CaVO(PO4) [C2/c] by r2SCAN+U -> calculated minimum direct energy gap 1.03 eV
Ni₂CuZn₄(107) [I4/mmm, #139], slab: large by DFT-r2SCAN -> hydrogen adsorption energy calculated with the r²SCAN functional -0.60 eV, sulfur adsorption energy calculated with the r²SCAN functional -1.67 eV, r2SCAN adsorption energy of H relative to that of S 1.07 eV
Y₂HgS₄ [Fd3̄m, #227] by DFT-r2SCAN -> calculated minimum direct energy gap 0.71 eV
W₂N₃(112̄2) [P6₃/mcm, #193] by DFT-r2SCAN -> γ_surf 2.5 J/m2
c-Zr3N4 [I-43d], (411) surface by DFT-r2SCAN (remark: may be polar) -> γ_surf 2.2 J/m2
FeNiGa₆ [Pmn2₁, #31] by r2SCAN+rVV10 -> magnetic moment 0.0 Bohr magnetons per atom
Rh2In2Sb [P21/m] by DFT-r2SCAN -> atomic volume 19 Å^3/atom
TiRu₃(221) [Pm3̄m, #221] by DFT-r2SCAN -> γ_surf 2.5 J/m2
MnFe₅Al₂ [P4̄m2, #115] by DFT-r2SCAN -> formation energy from the elements -0.1 eV/atom
Cd4BeTe5 [I-4] by DD-RSH-CAM with spin-orbit coupling -> calculated minimum direct energy gap less the fundamental gap with the dielectric-dependent range-separated hybrid DD-RSH-CAM 0.00 eV
Ni₇Pt₄Te(001) [I4/mmm, #139], slab: large by RPBE -> hydrogen adsorption energy calculated with the RPBE functional 0.02 eV
Li₆O₂Te [Pnma, #62] by DFT-r2SCAN -> formation energy from the elements -1.7 eV/atom
Ca₄Ag₄Bi₄Ge₄(OH)₃Se₁₄Cl [P1̄, #2] by r2SCAN+rVV10 -> atomic volume 22 Å^3/atom
Ta₁₂N₁₂H [P6̄m2, #187], no spin by DFT-r2SCAN -> atomic volume 10 Å^3/atom
TcSn₁₆Ge₈Si₇ [P4̄, #81] by DFT-r2SCAN -> G 34 GPa, E-modulus 85 GPa
SrLaMnTaO₆ [P2₁, #4], elements: metals by r2SCAN+U -> formation energy E_f of the most favorable swap defect between two different elements 0.20 eV